| formula | system | method | remark | enthalpy relative to the separated reactants at 298 K [kJ/mol] |
|---|---|---|---|---|
| intermediate species in the vapor-phase ligand exchange of Sn(CH3)Cl with Al(CH3)3 producing Sn(CH3)2 and Al(CH3)2Cl | spin singlet, original and newly formed bonds coexisting | ωB97M-V//ωB97X-D3(BJ) | not checked against measurements | -88.8 |
| ReF6·(CH3)2NNH2 adduct preceding gas-phase protolysis to Re(CH3N(CH3)NH)F5 and HF | multiplicity = 2 | PW6B95-D3(BJ)//ωB97X-D3(BJ) | not checked against measurements; strong spin-orbit coupling is left out | -75.9 |
| exit-channel complex of the gas-phase ligand exchange ZrCl4 + Al(N(CH3)2)3 → Zr(N(CH3)2)Cl3 + Al(N(CH3)2)2Cl | spin multiplicity 1 | PW6B95-D3(BJ)//ωB97X-D3(BJ) | not checked against measurements | -194.5 |
| the product complex of the gas-phase ligand exchange SiH(CH3)2(N(CH3)2) + Al(CH3)3 → Si(CH3)3(N(CH3)2) + AlH(CH3)2 | singlet | PBE0-D3(BJ)//ωB97X-D3(BJ) | not checked against measurements | -110.4 |